Hg6SSe4Te (P3m1) | r²SCAN+rVV10 | enthalpy of formation: -0.20 eV/atom
TiZrAs (I4/mmm) | r²SCAN | mean atomic volume: 17.7 Å3/atom
AlB2-type ZrB2 (P6/mmm), +1.5% shear strain between [0001] and [1-100] | HISS | lowest optical phonon frequency at Γ (imaginary shown as negative): 472.2 cm⁻¹
MgHgZnS3 (P3m1) | PBEsol | Debye characteristic temperature from elastic data: 243.4 K